Computed values

Q: What does r²SCAN on r²SCAN+rVV10 geometries give for a surface Al atom (bonded to 5 O, and to F of the adsorbate; 1.3 Å below the adsorbate-free surface's top heavy atom; one of 2 alike) beside reacted SnF4 (split into F3HOSn (with OH from the slab, on O) and F (on Al)) on hydroxylated α-Al2O3(0001), with 15.3 bridging OH per nm² (coverage 0.73 per nm²) (remark: other products may be lower)?
A: The ground-state QTAIM charge of Al is 2.52 e, the q_Bader(Al) with the core hole (hole charge included) is 2.99 e and the range (max − min) of Al 2p3/2 shifts over like atoms in the initial-state approximation is 0.08 eV.